Simulation summary

1. Gd3In5S12 (P3m1, no. 156): HSE06 computed direct band gap 1.74 eV
2. Ca3F4Se (R-3m, no. 166): HSE06 computed direct band gap 3.93 eV
3. Ta2O4(CO3) (C2/c): r2SCAN+rVV10 computed direct band gap 2.92 eV
4. Cu2In2O5 (P21212, no. 18): r2SCAN+U computed direct band gap 1.85 eV